{"compound": "6.25 cat.% W-doped tetragonal Hf0.5Zr0.5O2 (P42/nmc) with compensating vacancies on 3.12% of cation sites", "system": "zero pressure, one Zr15Hf14W2O64 SQS", "method": "r²SCAN+rVV10", "remark": "the tetragonal cell is distorted, and is tetragonal only on average", "W effective coordination number": 5.0, "d_mean(W), bond length [Å]": 1.868, "Hf effective coordination number": 6.6, "d_mean(Hf), bond length [Å]": 2.129, "Zr effective coordination number": 6.5, "d_mean(Zr), bond length [Å]": 2.138}
{"compound": "tetragonal (P42/nmc) Hf0.5Zr0.5O2 with Al on 12.5% of the cation sites and W on 6.25% of the cation sites", "system": "stress-free, one quasi-random Hf13Zr13Al4W2O64 cell", "method": "r²SCAN+rVV10", "remark": "the tetragonal cell is distorted, and is tetragonal only on average", "W effective coordination number": 5.3, "d_mean(W), bond length [Å]": 1.897, "O effective coordination number": 2.9, "d_mean(O), bond length [Å]": 2.057}
{"compound": "tetragonal (P42/nmc) Hf0.5Zr0.5O2 with Mg on 3.12% of the cation sites and W on 3.12% of the cation sites", "system": "stress-free, one quasi-random Hf15Zr15MgWO64 cell", "method": "r²SCAN+rVV10", "W effective coordination number": 4.3, "d_mean(W), bond length [Å]": 1.836, "O effective coordination number": 3.2, "d_mean(O), bond length [Å]": 2.121}
{"compound": "rutile-structured TiO2 with Ti-site co-substitution of 1 Mg and 1 W per 8-f.u. supercell", "system": "most stable arrangement identified, P1 cell fully relaxed at 0 GPa", "method": "r²SCAN+rVV10", "remark": "not checked against measurements", "effective coordination number (ECoN) of W": 5.7, "Δr_max(W) from the ideal site [Å]": 0.12, "average bond length at the Mg sites [Å]": 2.051, "minimum Mg bond distance d_min [Å]": 2.018, "effective coordination number (ECoN) of Mg": 6, "Δr_max(Mg) from the ideal site [Å]": 0.03}
{"compound": "HfO2 with tungsten on 12.5% of its cation sites and charge-compensating vacancies on 6.25% of its cation sites, in the polar orthorhombic Pca2_1 phase", "system": "zero pressure, one Hf26W4O64 SQS", "method": "r²SCAN+rVV10", "W effective coordination number": 5.0, "d_mean(W), bond length [Å]": 1.891, "Hf effective coordination number": 6.5, "d_mean(Hf), bond length [Å]": 2.118, "O effective coordination number": 2.9, "d_mean(O), bond length [Å]": 2.073}
{"compound": "monoclinic (P21/c) Hf0.5Zr0.5O2 with Al on 6.25% of the cation sites and W on 3.12% of the cation sites", "system": "stress-free, one quasi-random Zr15Hf14Al2WO64 cell", "method": "r²SCAN+rVV10", "W effective coordination number": 6.0, "d_mean(W), bond length [Å]": 1.950, "O effective coordination number": 3.3, "d_mean(O), bond length [Å]": 2.108}